## Ag2HF3 (space group P-1)
r2SCAN results
mean Bader charge (Ag): 0.76 e
mean Bader charge (H): 0.74 e
mean Bader charge (F): -0.75 e

## Pd2PtZn4 (space group Cmmm)
r2SCAN results
mean Bader charge (Pd): -0.53 e
mean Bader charge (Pt): -0.89 e
mean Bader charge (Zn): 0.49 e